Computed values

Calculations on a K_C center in 3C-SiC (q = +3, n_def = 1 × 10²⁰ cm⁻³, no scattering by free carriers) with HSE06 (partly with r²SCAN force constants) + T-matrix and Boltzmann transport (remark: the same calculation in r2SCAN missed its lab check on dopants that give free carriers; the defect's scattering is probably a little low; from a small supercell, whose images affect the defect strongly) yield a mode-averaged phonon-defect scattering rate at ν = 2 THz of 1.1 ns⁻¹, a mode-averaged phonon-defect scattering rate at ν = 3 THz of 220 ns⁻¹, a mode-averaged phonon-defect scattering rate at ν = 4 THz of 43 ns⁻¹, a mode-averaged phonon-defect scattering rate at ν = 6 THz of 44 ns⁻¹, a mode-averaged phonon-defect scattering rate at ν = 8 THz of 150 ns⁻¹ and a mode-averaged phonon-defect scattering rate at ν = 12 THz of 160 ns⁻¹.